Crystal; Method; Result
Si hopping along Si²⁺-NH(for O)-Si⁴⁺ at a Si(001)/SiO2 interface, model A (across 19: Si-O-Si 144°); PET-MAD (a learned potential); "formation energy E_f relative to the atom in bulk crystalline Si 3.69 eV; final-state energy relative to the initial state of the hop 0.524 eV"
B in a void of the film (site 3, with 3 Ti, 4 Ge and 1 Si as neighbours) at a contact of amorphous Ti0.50(Si,Ge)0.50 on Si0.5Ge0.5, sample 16; a tunnelling model on HSE06+SOC; log₁₀ of contact resistivity ρ_c in Ω-cm² -9.15
atom of beryllium migrating along Si(0)–Si(II)–O at the model A (001) Si–SiO2 interface (entry 15, 2.34 Å Si–Si bond, 138° Si–O–Si angle); PET-MAD (a learned potential); "formation energy E_f relative to the atom in bulk crystalline Si 0.287 eV; E_m 1.35 eV"
O2 on the W(110) surface strained by -4.8% with 3/4 monolayer of preadsorbed oxygen; r2SCAN (VASP, spin orbit: False); "E_act (O2 diss.) 0.00 eV; O2 dissociative adsorption energy E_ads -7.15 eV; WF before O2 adsorption 6.21 eV"
Se for Si in plane 1 (site 5, with 4 Ti and 2 Si as neighbours) at a contact of amorphous Ti0.50(Si,Ge)0.50 on Si0.5Ge0.5, wide sample 4; r2SCAN (VASP, relaxed); "energy of segregation from the bulk -1.70 eV; Φ_Bn shift 0.0208 eV; added volume ΔV from the dopant 8.79 Å^3"
C_Si point defect in layer 1 of Si0.5Ge0.5/a-Ti0.50(Si,Ge)0.50 interface sample 17 (site 1, coordination environment: 1 Ti, 1 Ge, 3 Si); r2SCAN; "added volume ΔV from the dopant -16.4 Å^3; post-dopant-removal residual energy 0.00046 eV; size of the volume change retained after the dopant is taken out 0.35 Å^3"
Σ5(210) Cu GB interstitially co-doped with B at position 1 and H at position 2; PET-MAD (a learned potential); "ΔE_seg per defect -0.61 eV; specific grain-boundary energy -0.397 J m-2; excess volume ΔV/A 0.765 Å"
As migration along the O–Si⁴⁺–O path at a thick Si(001)/SiO2 interface under +4.0% strain (model F, around site 27, Si–O–Si angles 159° and 179°); HSE06; "formation energy E_f relative to the atom in bulk crystalline Si 3.18 eV; final-state energy relative to the initial state of the hop -1.29 eV"
O jump along Si(0)–Si(II)–NH (one O replaced by NH) in model A of the interface between Si(111) and SiO2 (case 71, Si–Si distance 2.41 Å, Si–O–Si angle 148°) strained by -3.0%; PET-MAD (a learned potential); "formation energy E_f relative to the atom in bulk crystalline Si -1.24 eV; final-state energy relative to the initial state of the hop 3.90 eV"
the insertion of Al(CH3) into ClH2Si-Cl; HSE06 (PySCF); "well depth of the reactant complex 8.45 kJ/mol; ΔE‡ for insertion 10.66 kJ/mol; ΔE_rxn -186.93 kJ/mol"
Pb hopping along Si⁰-Ge(for Si³⁺)-O at a Si(001)/SiO2 interface, model A (entry 1: Si-Si 2.39 Å, Si-O-Si 118°) at +2.5% strain; r2SCAN (CP2K, on a learned potential's structure); "formation energy E_f relative to the atom in bulk crystalline Si 2.46 eV; final-state energy relative to the initial state of the hop -0.964 eV"
a-Pt0.50Si0.50/Si interface model 3 with In_Si in plane 3 (site 1, 4 Si in the first shell); HSE06+SOC; "energy of segregation from the bulk -0.231 eV; Φ_Bn shift -0.0332 eV"
O* on the V(110)-supported Ti monolayer with +4% applied strain; BEEF-vdW (VASP, free layers: 3, k points: 12, layers: 6); "O adsorption energy at 1/4 ML coverage -5.46 eV; ΔΦ at 1/4 ML -0.15 eV"
a (10-13) grain boundary in Ru with C in hole 1 and O in hole 2; r2SCAN; "ΔE_seg per defect -0.847 eV; specific grain-boundary energy -0.424 J m-2; excess volume ΔV/A 0.726 Å"
Si diffusion via Si⁰-Si⁺-O at the -2.0%-strained SiO2/Si(111) interface (model A, entry 18, d(Si-Si) = 2.39 Å, ∠Si-O-Si = 135°); PET-MAD (a learned potential); "formation energy E_f relative to the atom in bulk crystalline Si 3.28 eV; E_m 0.0503 eV"
a-Pt0.50Si0.50/Si interface model 2 with P_Si in plane 2 (site 4, 4 Si in the first shell); a tunnelling model on HSE06 (our DFT code, unrelaxed); log₁₀ of contact resistivity ρ_c in Ω-cm² -9.16